DFT results

Ti3Co2Ni (space group C2/c), -2.25% uniaxial strain along [001] | vdW-DF | density of states within about 0.4 eV of the Fermi level: 0.726 states/eV per atom
Be8HfTi3 (space group Fmmm) | HSE | density of states within about 0.4 eV of the Fermi level: 0.435 states/eV per atom
BaCoC2O6 (space group R-3m), non-spin-polarized | r2SCAN+rVV10 | density of states within about 0.4 eV of the Fermi level: 0.245 states/eV per atom
Ti2Nb4Mo8AlAg (space group C2/m) | HSE | density of states within about 0.4 eV of the Fermi level: 0.741 states/eV per atom
K2Pd2CoS4 (space group Fmmm), spins ferromagnetic | GGA-PBEsol | density of states within about 0.4 eV of the Fermi level: 0.278 states/eV per atom | spin polarisation near the Fermi level: -79.01 % | largest spin moment on one atom: 0.915 μB
Hf4CN (space group I41md) | r2SCAN+rVV10 | density of states within about 0.4 eV of the Fermi level: 0.427 states/eV per atom
Ni2MnFe (space group Pmmm) | mBEEF | density of states within about 0.4 eV of the Fermi level: 0.650 states/eV per atom | spin polarisation near the Fermi level: -37.84 % | largest spin moment on one atom: 3.551 μB
ordered Ta0.5Nb0.5O2 (space group Pmn21), at 20 GPa | r²SCAN | density of states within about 0.4 eV of the Fermi level: 0.343 states/eV per atom
CdPbAs2 (space group Ama2) | r²SCAN | density of states within about 0.4 eV of the Fermi level: 0.171 states/eV per atom
Co3Ag4Cu5 (space group P3m1) | HSE | density of states within about 0.4 eV of the Fermi level: 0.266 states/eV per atom | spin polarisation near the Fermi level: -13.31 % | largest spin moment on one atom: 2.299 μB
Ti4Ag3Au5 (space group I4mm), I4mm configuration, 60% heteroatomic pairs | r²SCAN | density of states within about 0.4 eV of the Fermi level: 0.400 states/eV per atom | energy relative to the Imm2 order: 1.620 meV/atom
VW3O8 (space group Pmmn) | r²SCAN | density of states within about 0.4 eV of the Fermi level: 0.337 states/eV per atom